Computed values

| Formula | Case | Functional | Remark | Result |
|---|---|---|---|---|
| Hf0.5Zr0.5O2:(Ga,Nb) in the polar Pca2₁ phase, on 12.5% and 12.5% of cation sites respectively | stress-free, one quasi-random Hf12Zr12Ga4Nb4O64 cell, uniform polarization reversal with the polar and spacer layers swapping roles | PBEsol | the same calculation in r2SCAN+rVV10 missed its lab check; another path to the same state is lower; real films switch at far lower fields | intrinsic switching field from the maximum slope of the energy path, forward 6.9 MV/cm; backward-switching intrinsic Ec, from the steepest gradient of the energy–polarization path 6.1 MV/cm |
| isolated neutral Li–Ge atom pair | lowest electronic state found, head-on collision, by centre-of-mass energy | scalar-relativistic LDA | not checked against measurements | distance of closest approach r0 at E = 1000 eV 0.2716 angstrom; distance of closest approach r0 at E = 3000 eV 0.1615 angstrom |
| the reaction CH3NCH2* → CH3N* + CH2* on Al-terminated Al3Ta(110) | - | optB88-vdW//rev-vdW-DF2 | the same calculation in rev-vdW-DF2 missed its lab check | activation energy (Ea) relative to the adsorbed reactant state 0.96 eV; transition-state level on the energy profile, with the gas-phase reactant as zero -0.64 eV |
| gaseous ZrBr3⁺ | cation of: zirconium tribromide | ωB97M-V//ωB97X-D3(BJ) | - | 2S+1 (ground state) 1 |